Simulation summary

CuAgSb₂O₄ [Pmn2₁] was studied in B3LYP (remark: doubtful), where its calculated band gap equals 1.67 eV.